Simulation summary

rhombohedral FePd₅ (R32)
functional: EAM (force field)
remark: without LO-TO splitting
highest-frequency Γ mode without LO–TO splitting: 216 1/cm